At the r²SCAN ΔSCF on r²SCAN+rVV10 geometries level, a surface Rh atom (bonded to 9 Rh, and to N of the adsorbate; 0.1 Å above the adsorbate-free surface's top heavy atom; one of 3 alike) beside intact adsorbed N2O on bare Rh(111) (coverage 1.01 per nm²) (remark: at best metastable, as a reacted form is lower) shows an E_B(Rh 3d5/2) (E_F = 0, calibrated to one experimental line) of 307.05 eV, a Rh 3d5/2 core-level shift with respect to the substrate line of -0.17 eV, an initial-state component of the Rh 3d5/2 binding energy shift with respect to the substrate line of -0.28 eV and a Rh 3d5/2 final-state shift vs. the substrate line of 0.11 eV.